2H-tungsten disulphide, point defect C_W, dopant-favourable growth limit, (Δμ_C, Δμ_W) = (0, -2.74) eV with respect to the elements by r2SCAN+rVV10 with HSE06 band edges (remark: the defect may not keep this charge in a larger cell; an unsure finite-size correction; not checked against measurements) => formation energy E_f of the defect with charge -4 for a Fermi level at the top of the valence band 11.00 eV
reactant-side complex (gas-phase oxidative addition, PtCl2(CO)2 + HF → PtHCl2F(CO)2), singlet state by ωB97M-V//ωB97X-D3(BJ) (remark: not checked against measurements) => H − H(separated reactants) at 298 K -26.9 kJ mol⁻¹
monoclinic HfO2 (P21/c), Ti on Hf's site next to interstitial Li, net spin 1 μB at charge +2 and 0 μB at charge +1 by HISS (remark: the same atoms are lower as another defect; the host also self-traps holes; such barriers missed their lab check, and real ones can be far lower) => classical hole capture barrier at charge +1 from the configuration coordinate diagram 0.07 eV, Marcus barrier height for hole trapping at the defect with charge +1 0.07 eV
aqueous cleavage of the Si-O bond of Si(OSiH3)2(O⁻)-OSiH3 (a cluster model of SiO2 in an alkali) by OH⁻, 3 additional explicit water molecules, 1 M etchant, associative mechanism by ωB97M-V/C-PCM//B3LYP-D4 (remark: this method missed its lab check; continuum solvation is poor at so high a charge) => Gibbs energy change ΔG for forming the prereaction complex from the separated reactants at 25 °C 22.6 kJ mol⁻¹, free energy of TS1 (Si–O formation with H transfer) relative to the isolated reactants at 25 °C 76.4 kJ mol⁻¹, free energy ΔG of the reaction intermediate referenced to infinitely separated reactants (adduct, 25 °C) 25.9 kJ mol⁻¹, ΔG‡(TS2) with respect to the separated reactants for Si–O bond scission at 25 °C 36.4 kJ mol⁻¹, ΔG(separated reactants → product complex) at 25 °C -16.2 kJ mol⁻¹
β-silicon nitride, C_N-Mg_Si associate, lowest-energy configuration for each charge state by DD-r2SCAN (remark: the pair may not be bound; not checked against measurements) => trace of the relaxation volume tensor for q = -2, EF at the VBM 13.3 Å³, relaxation volume for q = -2, EF at the CBM 8.8 Å³
all-amorphous HfO2-on-InGaZnO4 stack, O atom (bonded to 1 Si at 1.66 Å, 1 Ga at 1.89 Å and 1 Zn at 1.99 Å; bonded to the added Si; 4.6 Å into the amorphous InGaZnO4 from the interface) at Si on Ga's site with added H (charge +2; 2.6 Å into the amorphous InGaZnO4 from the interface) in a stack by PBEsol ΔSCF on HSE06 geometries (remark: atoms' shifts narrowly missed their lab check; one small model of the interface; includes a wider rearrangement of the stack) => O 1s CLS vs. mean BE inside defect-free a-InGaZnO4 1.55 eV, O 1s initial-state shift with respect to the average binding energy in the interior of the amorphous InGaZnO4 without the defect 0.89 eV, final-state contribution to the O 1s core-level shift relative to the mean line inside defect-free amorphous InGaZnO4 0.66 eV
SiH2(NEt2)2 adsorbed on W(110), with half a layer of O in threefold hollows (2×1), coverage 0.59 per nm², intact by r2SCAN+rVV10 (remark: at best metastable, as a reacted form is lower in r2SCAN+rVV10) => net Bader charge of the adsorbate -0.11 e, ΔΦ -0.84 eV
diamond(100)-(2×1), with one H on each dimer atom, after replacing 11.9 H per nm² by Br, 1.01 nm² surface cell by HSE06//r2SCAN+rVV10 (remark: a rebuilt layer, which a real surface needn't reach; r2SCAN+rVV10 missed its lab check on level shifts) => surface-modification-induced change in vacuum level relative to the electrostatic potential at the slab center 2.11 eV
the reaction Ru(C2H5)Cp(CO)2* → Ru(C2H5)Cp(CO)* + CO* on Ru(0001) precovered with 7.5 NH per nm², 1.59 nm² cell by RPBE//rev-vdW-DF2 (remark: the layer has a lower arrangement that the search missed; the reactant is unbound in this method, so this means little) => activation energy from the adsorbed reactant 0.36 eV
a-SiO2 (1 OH per 6 Si, Si36O75H6 supercell), reaction Si-OH + H2S → Si-SH + H2O of one molecule with one Si-OH bond, at one Si–O–H site with a 118° angle, chosen for a low-energy product, scissile bond 1.62 Å, 4 O on the attacked Si, 1 H and 1 Si on the leaving O by rev-vdW-DF2 on r2SCAN+rVV10 geometries (remark: barely checked against measurements; the glass is a bond-switching model; probably about 0.2 eV too low, to judge by coupled cluster on molecules) => ETS (vs. free gas + empty glass) 1.36 eV, transition-state energy above the molecule's lowest state beside the bond 2.01 eV
Zn3MgSe4 (P-43m), point defect W_Zn, ordered compound, μi set to the pure elements by rev-vdW-DF2 with HSE06 band edges (remark: not checked against measurements) => ΔHf (EF = E_VBM + Eg/2) 4.20 eV, stable charge state q at midgap EF 2 e
bare bixbyite In2O3(111), Si atom (bonded to 2 N and 2 C) of intact adsorbed SiMe2(NMe2)2, coverage 0.56 per nm² by PBEsol ΔSCF on r2SCAN+rVV10 geometries (remark: not checked against measurements) => Si 2p3/2 CLS w.r.t. Si coordinated to 2 N and 2 C in the free Me2Si(NMe2)2 molecule 1.08 eV
oxygen incorporated interstitially at the asymmetric Σ75 (3 -4 0)/(2 -11 10) interface between CsCl-type NiAl grains misoriented by 52.2°, stability rank 3 (of 141 sites, from the most stable down) by ML interatomic potential, 0.81 solute atoms per nm² of area by DFT-PBEsol (remark: not checked against measurements; counted from an added atom in the bulk, though it's lower there on a host's site; may depend on the cell's size) => segregation energy from an interstitial site in bulk NiAl (negative if bound) -1.89 eV
amorphous In-Ga-Zn-O (In:Ga:Zn = 3:1:1), O atom (bonded to 4 In; 3.99 Å from the defect) at an O vacancy holding two H (charge +2; as one H on metal and a hydroxyl; the missing O was bonded to 2 In and 1 Ga; nearest metals Ga at 1.7 Å, In at 2.3 Å, In at 2.9 Å, In at 3.3 Å and Zn at 3.4 Å) by LAK on r2SCAN geometries (remark: such values missed their lab check; a learned potential made the glass; includes a lasting rearrangement of the glass) => ¹⁷O NMR quadrupolar coupling parameter C_Q 2.78 MHz
bare β-Ga2O3(010), surface Ga atom (bonded to 5 O; 1.7 Å below the adsorbate-free surface's top heavy atom) beside reacted B2H6 (split into B2H5 (on O) and H (on Ga)), coverage 0.73 per nm² by HSE06 ΔSCF on r2SCAN+rVV10 geometries (remark: its lab check passed, but had no case like this; the surface is metastable, as it has a lower form; its calibration, in a metal, may not carry over; other products may be lower) => EB(Ga 2p3/2) (adsorbate-free surface E_vac = 0, calibrated to one experimental line) 1123.27 eV
a (100) superlattice of anatase TiO2 and SnO2, 2 and 2 cation planes in turn, stress-free, space group Pmna, the ideal anatase cell's axes by PBEsol on r2SCAN+rVV10 geometries (remark: not checked against measurements) => mean Ti Born charge Z* parallel to a 5.12 e, mean Born charge of titanium in the b direction 5.82 e, avg. Ti Born effective charge (BEC, cc component) 5.41 e, mean Sn Born charge Z* parallel to a 4.98 e, mean Born charge of tin in the b direction 4.18 e, avg. Sn Born effective charge (BEC, cc component) 4.17 e
SiCl2I2* → SiClI2* + Cl* step on ZrSi2(021) with Si termination and axes c < a < b by rev-vdW-DF2 (remark: not checked against measurements) => ΔE_rxn (species adsorbed separately) -1.56 eV
reaction Ir(CH2CHCHCH2)(Cp)* → Ir(CH2CHCCH2)(Cp)* + H* on Ir(211) precovered with 5.5 H per nm², surface cell area 1.82 nm² by harmonic transition-state theory on rev-vdW-DF2 (remark: this method missed its lab check on clean surfaces' barriers; may be too fast, as any rise to the separated fragments isn't counted) => log10 of the forward rate constant in s⁻¹ at 200 °C 5.5, log10 of the forward rate constant in s⁻¹ at 300 °C 6.8, log10 of the forward rate constant in s⁻¹ at 400 °C 7.8, log10 of the reactive sticking coefficient at 300 °C, neglecting site blocking by the layer 0.0
gaseous SeOBr, name: bromooxoselenium by binary-encounter-Bethe (BEB) theory on G0W0 levels//ωB97X-D3(BJ) (remark: not checked against measurements) => incident electron energy at maximum ionization cross section 70 eV
amorphous InGaZnO4 of low density (5.24 g/cm³), O atom (bonded to 3 In and 1 Ga; to 3 In without the defect; 2.98 Å from the defect) at an O vacancy holding one H (charge -1; as H on metal; the missing O was bonded to 2 In and 1 Zn; nearest metals In at 1.5 Å, In at 1.8 Å, Zn at 2.1 Å, Ga at 3.3 Å and Zn at 3.5 Å) by DFT-r2SCAN (remark: not checked against measurements; a learned potential made the glass; it may ionize in a larger cell; metals trap two of the electrons, and in HSE06 such forms are almost never as stable as charge +1; without the cell's charged background, about 0.2 eV higher per unit of positive charge; with the core hole its sign may differ) => initial-state O 1s core-level shift (CLS) from the mean O binding energy in the defect-free film -0.08 eV, initial-state contribution to the O 1s binding energy shift, referenced to the same atom with no defect present 0.24 eV
alpha-aluminium oxide (R-3c), N_O-Zn_Al associate, charge +1, spin 1/2, about C1 symmetry, nucleus: O with 1 N at 1.42 Å, 1 Zn at 1.97 Å and 2 Al at 1.99 to 2.16 Å, 1.42 Å from the atom with the most spin by r2SCAN on HSE06 geometries (remark: this charge is never the stable one; in a test radical the isotropic part was over 25% off the all-electron value) => isotropic hyperfine interaction with the oxygen-17 nucleus -23.5 MHz, axial component of the ¹⁷O hyperfine tensor, (A∥ − A_iso)/2 -22.4 MHz
bilayer with SnS2 below and ZrSSe above, AbC AcB stacking, ZrSSe layered S-Zr-Se from the bottom, stacking listed bottom to top, anions in uppercase, layers strained to a common in-plane lattice constant by rev-vdW-DF2 (remark: not checked against measurements) => change in electrostatic potential from the bottom vacuum to the top vacuum 31.7 mV, in-plane rigid-layer mode frequency 14.4 cm⁻¹, layer-breathing phonon frequency with the layers treated as rigid 33.2 cm⁻¹
InAl3As4 (P-43m), Nb on In's site, an ordered alloy, with the pure elements as reservoirs by r2SCAN with HSE06 band edges (remark: not checked against measurements) => ΔHf (EF = E_VBM + Eg/2) 1.62 eV, stable charge state q at midgap EF 0.00 e
amorphous TaN with one Ta atom replaced by Rh, site-averaged by RPBE on r2SCAN geometries (remark: not checked against measurements; a learned potential made the glass; only 1 site gave a value; sites were chosen for an easy hop of the host's atom) => difference in vacancy-mediated diffusion activation energy from Ta self-diffusion, taken as barrier difference less vacancy binding energy -1.07 eV